Computed values

* 4H-SiC in P63mc, Cl on C's site next to a vacancy of Si, 4H polytype, charge 0, spin 1/2, on the hexagonal site of C and the quasi-cubic site of Si, about C1 symmetry, nucleus: C with 4 Si at 1.88 to 1.90 Å, 2.91 Å from the atom with the most spin: PBEsol on HSE06 geometries isotropic ¹³C hyperfine coupling a 10.9 MHz, axial ¹³C hyperfine coupling b (A∥ = a + 2b) 6.37 MHz, net spin on the atom (in its Voronoi cell) 0.056 electrons